With HSE06 hybrid DFT, we obtain for HfZr2Ti2O10 (space group R3m) a calculated lowest direct bandgap of 3.327 eV.

With HSE06 hybrid DFT, we obtain for trigonal Cd3Se2Te (space group P3m1) a calculated lowest direct bandgap of 0.958 eV and a directionally averaged hole effective mass (harmonic mean) of 0.265 mₑ.